Simulation summary

BiPtS [P2$_{1}$3], (001)-oriented surface, 9.4 Å film; hybrid DFT (HSE06) (remark: doubtful: it includes the strain energy of another functional's geometry); surface energy 0.37 J/m²
BiHfSbZr [P-3m1], (11-20)-oriented surface, 6.2 Å film; DFT-PBEsol; surface energy 1.30 J/m²
CuSn2 [Pnma], (001) surface, 17.6 Å film; SG4 (remark: doubtful: it includes the strain energy of another functional's geometry); surface energy 0.58 J/m²
copper niobate [P-1], (100)-oriented surface, 7.3 Å film; DFT-PBEsol (remark: not the ground state); surface energy 0.68 J/m²
alpha′-Ag$_{3}$In [Pm-3m], (311)-oriented surface, 3.7 Å film; DFT-PBEsol; surface energy 0.99 J/m²
AgSr$_{2}$ [Pnma], (100)-oriented surface, 8.8 Å film; vdW-DF3-opt1 (remark: doubtful: it includes the strain energy of another functional's geometry); surface energy 0.52 J/m²
Ag$_{2}$GeS$_{4}$Sb [Pmn2$_{1}$], (110)-oriented surface, 10.3 Å film; DFT (LDA) (remark: doubtful: it includes the strain energy of another functional's geometry); surface energy 0.31 J/m²
orthorhombic AgCl$_{2}$Cs, (001)-oriented surface, 11.1 Å film; PET-OMat-S (machine-learned potential); surface energy 0.10 J/m²
CoPt2 [I4/mmm], (110) surface, 7.6 Å film; GAM (remark: doubtful: it includes the strain energy of another functional's geometry); surface energy 1.94 J/m²
Ca4La2As3O2 [I4/mmm], (101) surface, 13.3 Å film; HSE12s (remark: doubtful: it includes the strain energy of another functional's geometry); surface energy 0.79 J/m²
Zr5TiZn6 [Cmmm], (010) surface, 13.8 Å film; BEEF-vdW (remark: doubtful: it includes the strain energy of another functional's geometry); surface energy 1.75 J/m²
Ag$_{8}$Au [I4/mmm], (110)-oriented surface, 18.2 Å film; DFT (LDA) (remark: doubtful: it includes the strain energy of another functional's geometry); surface energy 1.31 J/m²
HfN$_{2}$OZr [I4mm], (100)-oriented surface, 8.0 Å film; r2SCAN+SOC (remark: doubtful: it includes the strain energy of another functional's geometry); surface energy 1.18 J/m²
AlAu$_{3}$Pd$_{4}$ [I4/mmm], (100)-oriented surface, 6.1 Å film; r2SCAN+D3(BJ) (remark: doubtful: it includes the strain energy of another functional's geometry); surface energy 1.82 J/m²
Ba2PoMnO6 [Fm-3m], (110) surface, 5.8 Å film; vdW-DF-C09 (remark: not the ground state; doubtful: it includes the strain energy of another functional's geometry); surface energy 1.26 J/m²
Sc2Mn2Ga2C [C2/m], (010) surface, 6.6 Å film; MACE-MPA-0 (machine-learned potential); surface energy 1.67 J/m²
CaNiSb$_{2}$ [P4/nmm], (100)-oriented surface, 4.3 Å film; HISS (remark: doubtful: it includes the strain energy of another functional's geometry); surface energy 0.55 J/m²
AsIrTe [P2$_{1}$/c], (100)-oriented surface, 12.4 Å film; hybrid DFT (HSE06) (remark: doubtful: it includes the strain energy of another functional's geometry); surface energy 0.79 J/m²
AgTi$_{2}$ [I4/mmm], (101)-oriented surface, 14.1 Å film; DFT (r2SCAN); surface energy 2.04 J/m²
BeTe$_{2}$Zn [I-42d], (110)-oriented surface, 4.1 Å film; hybrid DFT (HSE06); surface energy 0.27 J/m²
MoNiTi$_{4}$ [P4/mmm], (110)-oriented surface, 6.6 Å film; EAM (force field); surface energy 1.57 J/m²
KLiTe$_{2}$Zn [C2/m], (100)-oriented surface, 18.0 Å film; SCAN+rVV10 (remark: doubtful: it includes the strain energy of another functional's geometry); surface energy 0.41 J/m²
AuNbRh [I4mm], (110)-oriented surface, 11.9 Å film; DFT-PBEsol; surface energy 1.74 J/m²
Al$_{6}$Cu$_{5}$Ni [Cmmm], (010)-oriented surface, 6.2 Å film; DFT (r2SCAN); surface energy 1.04 J/m²